Mn(BF4)F (Cmc21) by r2SCAN+U+rVV10 -> D_calc 2.84 g/cm3, E_compound − E_competing phases 47 meV per atom